| Formula | Symmetry | Functional | Remark | ΔE relative to P1 [meV atom⁻¹] |
|---|---|---|---|---|
| quartz (SiO2) | P3221 | PBE+D3(BJ) | doubtful: it includes the strain energy of another functional's geometry | -74.28 |